{"compound": "non-crystalline Al₂O₃ with 7.2 surface OH groups per square nanometer", "system": "reaction [CHO2]* + MoCl5 → Cl* + [CHO2]MoCl4* at a full inhibitor layer of HCOOH (bound by HCOOH + OH* → CHO2* + H2O; 4.5 per nm²), less one molecule per cell,, 1.11 nm² cell", "method": "r2SCAN+rVV10", "remark": "one patch of a glass that a learned potential made; the slab has a lower form", "reacting Mo-O distance at the transition state [Å]": 2.24, "reacting Cl-Al distance at the transition state [Å]": 2.23, "reacting Mo-Cl distance at the transition state [Å]": 3.69}
{"compound": "non-crystalline HfO₂ with 6.7 surface OH groups per square nanometer", "system": "reaction MoCl5 → MoCl4* + Cl* at a full inhibitor layer of aniline (bound by aniline + OH* → C6H6N* + H2O; 4.2 per nm²), 1.19 nm² cell", "method": "r2SCAN+rVV10", "remark": "an unconfirmed saddle; one patch of a glass that a learned potential made", "reacting Mo-O distance at the transition state [Å]": 2.80, "reacting Cl-Hf distance at the transition state [Å]": 4.32, "reacting Mo-Cl distance at the transition state [Å]": 2.50}
{"compound": "amorphous Si₃N₄ with 4.3 NH₂ and 4.3 NH per 100 Å² of surface", "system": "reaction [C5HF6O2]* + MoCl5 → Cl* + [C5HF6O2]MoCl4 at a full inhibitor layer of hexafluoroacetylacetone (enol) (bound by Hhfac + NH2* → C5HO2F6* + NH3; 1.7 per nm²), 1.16 nm² cell", "method": "r2SCAN+rVV10", "remark": "one patch of a glass that a learned potential made; the slab has a lower form", "reacting Mo-O distance at the transition state [Å]": 2.64, "reacting Cl-Si distance at the transition state [Å]": 5.24, "reacting Mo-Cl distance at the transition state [Å]": 2.36, "reacting O-Si distance at the transition state [Å]": 2.90}
{"compound": "amorphous SiO2 with 4.1 OH per nm²", "system": "reaction [C4H7O2]* + MoCl5 → Cl* + [C4H7O2]MoCl4 at a full inhibitor layer of butanoic acid (bound by nPrCOOH + OH* → C4H7O2* + H2O; 3.4 per nm²), less one molecule per cell,, 1.45 nm² cell", "method": "r2SCAN+rVV10", "remark": "one patch of a glass that a learned potential made; the slab has a lower form", "reacting Mo-O distance at the transition state [Å]": 2.30, "reacting Cl-Si distance at the transition state [Å]": 2.28, "reacting Mo-Cl distance at the transition state [Å]": 2.57, "reacting O-Si distance at the transition state [Å]": 2.12}
{"compound": "wurtzite-type CoO(0001) surface with a bridging OH coverage of 5.7 nm⁻² (model of the native oxide of Co)", "system": "reaction MoCl5 → MoCl4* + Cl* at a full inhibitor layer of acetylacetone (enol) (bound by Hacac + OH* → C5H7O2* + H2O; 2.8 per nm²), less one molecule per cell,, 1.40 nm² cell", "method": "r2SCAN+rVV10", "reacting Mo-O distance at the transition state [Å]": 1.68, "reacting Cl-Co distance at the transition state [Å]": 2.52, "reacting Mo-Cl distance at the transition state [Å]": 3.07}
{"compound": "bare TiN(100) surface", "system": "reaction [C2H5O]* + Mo(PhEt)2 → [C2H5O]Mo(PhEt)* + PhEt (Mo(PhEt)2 = bis(ethylbenzene)molybdenum) at a full inhibitor layer of ethanol (bound by EtOH → C2H5O* + ½ H2; 6.7 per nm²), less one molecule per cell,, 1.78 nm² cell", "method": "r2SCAN+rVV10", "remark": "an unconfirmed saddle", "reacting Mo-O distance at the transition state [Å]": 3.03, "reacting Mo-C distance at the transition state (shortest of 6) [Å]": 3.21, "reacting Mo-C distance at the transition state (longest of 6) [Å]": 5.68}
{"compound": "bare molybdenum(110)", "system": "reaction [C5H7O2]* + Mo(MeCp)(CO)2(NO) → [C5H7O2]Mo(MeCp)(CO)(NO)* + CO (Mo(MeCp)(CO)2(NO) = dicarbonyl(methylcyclopentadienyl)(nitrosyl)molybdenum) at a full inhibitor layer of acetylacetone (enol) (bound by Hacac → C5H7O2* + ½ H2; 3.3 per nm²), 1.54 nm² cell", "method": "r2SCAN+rVV10", "remark": "an unconfirmed saddle", "reacting Mo-O distance at the transition state [Å]": 2.42, "reacting Mo-C distance at the transition state [Å]": 2.42}
{"compound": "hydroxylated monoclinic ZrO₂ (1̄11) surface with a bridging OH density of 4.5 nm⁻²", "system": "reaction MoCl5 → MoCl4* + Cl* at a full inhibitor layer of acetic acid (bound by AcOH + OH* → C2H3O2* + H2O; 4.5 per nm²), less one molecule per cell,, 1.33 nm² cell", "method": "r2SCAN+rVV10", "remark": "an unconfirmed saddle", "reacting Mo-O distance at the transition state [Å]": 2.97, "reacting Cl-Zr distance at the transition state [Å]": 3.50, "reacting Mo-Cl distance at the transition state [Å]": 2.38}
{"compound": "bare Co(0001)", "system": "reaction [C2H3O2]* + MoCl5 → Cl* + [C2H3O2]MoCl4* at a full inhibitor layer of acetic acid (bound by AcOH → C2H3O2* + ½ H2; 6.8 per nm²), 1.47 nm² cell", "method": "r2SCAN+rVV10", "remark": "an unconfirmed saddle", "reacting Mo-O distance at the transition state [Å]": 2.26, "reacting Mo-Cl distance at the transition state [Å]": 2.45, "reacting Cl-Co distance at the transition state [Å]": 2.98}